Calculated properties

compound	symmetry	system	method	remark	result
MgAg2SiTe4	I-42m	-3% biaxial strain in the (100) plane, other dimensions held	SG4	-	E_strain 17.71 meV/atom; average in-plane normal stress (+ tensile, − compressive) -3.297 GPa
In4Al2P3Sb3	P3m1	+0.8% uniaxial strain along [11-20]	mBEEF	-	E_strain 0.043 meV/atom; stress along the uniaxial loading direction (positive for tension) 0.545 GPa
HfPtS4	P-3m1, No. 164	+2% biaxial strain in the (0001) plane	DFT-LDA	-	E_strain 9.553 meV/atom; average in-plane normal stress (+ tensile, − compressive) 3.903 GPa
BeZnO2	I-42d	+1.5% biaxial strain in the (100) plane, other dimensions held	r²SCAN	-	E_strain 4.576 meV/atom; average in-plane normal stress (+ tensile, − compressive) 5.532 GPa
3R-WSe2	R3m, No. 160	-0.5% biaxial strain in the (0001) plane	rev-vdW-DF2	-	E_strain 0.940 meV/atom; average in-plane normal stress (+ tensile, − compressive) -1.129 GPa
reidite (ZrSiO4)	I41/a	+2.4% biaxial strain in the (001) plane	r²SCAN	-	E_strain 16.78 meV/atom; average in-plane normal stress (+ tensile, − compressive) 10.98 GPa
YRuIr	Imma, No. 74	-3% biaxial strain in the (001) plane	PET-OMAD-S (machine-learned potential)	-	E_strain 24.30 meV/atom; average in-plane normal stress (+ tensile, − compressive) -7.778 GPa
Hf4IrAu	P4/mmm, No. 123	+3% uniaxial strain along [001]	DFT-LDA	doubtful	E_strain 5.408 meV/atom
Ta2O5	Pmmn, No. 59	+3% uniaxial strain along [010], other dimensions held	PET-OMAD-S (machine-learned potential)	doubtful	E_strain 13.64 meV/atom; stress along the uniaxial loading direction (positive for tension) 10.23 GPa
K3Ta2BiO9	P-3m1, No. 164	+0.75% biaxial strain in the (0001) plane	GGA-PBEsol	-	E_strain 1.408 meV/atom; average in-plane normal stress (+ tensile, − compressive) 2.261 GPa
Ba2BeN2	I4/mmm, No. 139	-1.5% uniaxial strain along [100]	PBEsol+D3(BJ)	-	E_strain 1.215 meV/atom; stress along the uniaxial loading direction (positive for tension) -1.355 GPa
HfZrO	P3m1, No. 156	+1.2% shear strain between [0001] and [1-100]	MACE-MPA-0 (machine-learned potential)	-	E_strain 0.547 meV/atom; shear stress 0.914 GPa
NaAlSe2	C2/c	+1.6% biaxial strain in the (001) plane	r²SCAN	-	E_strain 1.034 meV/atom; average in-plane normal stress (+ tensile, − compressive) 0.393 GPa
La3CuSnSe7	P63, No. 173	-3% uniaxial strain along [11-20]	r²SCAN	-	E_strain 4.209 meV/atom; stress along the uniaxial loading direction (positive for tension) -1.572 GPa
Rb2GeF4Br2	I4/mmm, No. 139	+2.25% biaxial strain in the (100) plane, other dimensions held	PET-MAD-S 1.6+D3(BJ) (machine-learned potential)	-	E_strain 3.246 meV/atom; average in-plane normal stress (+ tensile, − compressive) 0.888 GPa
wurtzite CdS	P63mc	-1% uniaxial strain along [11-20]	PET-OMAD-S (machine-learned potential)	-	E_strain 0.357 meV/atom; stress along the uniaxial loading direction (positive for tension) -0.472 GPa